amorphous HfO2 with 6.7 OH per nm², reaction O-H* + Hf(NEtMe)4 → O-Hf(NEtMe)3* + HNEtMe (Hf(NEtMe)4 = tetrakis(ethylmethylamido)hafnium) at a full inhibitor layer of aniline (bound by aniline + OH* → C6H6N* + H2O; 4.2 per nm²), less one molecule per cell,, 1.19 nm² cell, gas at 10 Pa
functional: transition-state theory on rev-vdW-DF2//r2SCAN+rVV10
remark: not checked against measurements; a surface atom is drawn up, over an unknown barrier; an unconfirmed saddle; crowded by its periodic images; one patch of a glass that a learned potential made; with estimated vibrations
log10 of the net rate per site in s⁻¹ at 150 °C, ignoring competing reactions: -7.9
log10 of the net rate per site in s⁻¹ at 250 °C, ignoring competing reactions: -7.2
log10 of the net rate per site in s⁻¹ at 350 °C, ignoring competing reactions: -6.7